Computed values

Within r²SCAN, an As substitutional on Si paired with a Hf substitutional on Si in alpha-quartz silicon(IV) oxide [P3₂21] (charge +1) is found to have a net Bader charge of one oxygen atom located 0.7 Å from the centre of the defect of -1.18 e, a net Bader charge of one oxygen atom located 2.3 Å from the centre of the defect of -1.33 e, a net Bader charge of one oxygen atom located 2.5 Å from the centre of the defect of -1.42 e, a net Bader charge of one oxygen atom located 2.8 Å from the centre of the defect of -1.33 e, a q_Bader(O) for one atom 2.9 Å from the defect center (lower of 2 distinct values at this distance) of -1.42 e and a partial charge q from Bader analysis of one O atom 2.9 Å away from the defect center, the higher in signed value of 2 types there of -1.32 e.
gaseous CH2tBu (name: neopentyl radical) was studied in binary-encounter-Bethe (BEB) theory on Hartree-Fock orbitals with an ωB97M-V threshold (remark: not checked against measurements), where its 10 eV total electron ionisation (EI) cross-section equals 0.203 Å², its 12 eV total electron ionisation (EI) cross-section equals 0.403 Å², its 15 eV total electron ionisation (EI) cross-section equals 1.33 Å², its 20 eV total electron ionisation (EI) cross-section equals 4.21 Å², its 30 eV total electron ionisation (EI) cross-section equals 8.67 Å² and its 50 eV total electron ionisation (EI) cross-section equals 12.5 Å².
Ni₂LaGe₂ [I4/mmm] (r2SCAN structure) was studied in HSE06, where its average carrier speed at the Fermi level equals 6.76 ×10⁵ m/s.
Within transition-state theory on r2SCAN+rVV10 with PBEsol's prefactor, a single Ir adatom at an A step (with a square microfacet), with Mn in every second site of its edge, of Ir(111) (remark: this method missed its lab check on barriers; the adatom is metastable, as it's lower once it enters or rearranges the surface; the added element's arrangement is assumed; the prefactor is assumed, and may be tenfold off; only a scale, as the barrier is under 3 kT) is found to have a per-path rate constant for interlayer exchange down the step at 250 °C of 2.5e+11 s⁻¹ and a per-path rate constant for interlayer exchange down the step at 400 °C of 4.2e+11 s⁻¹.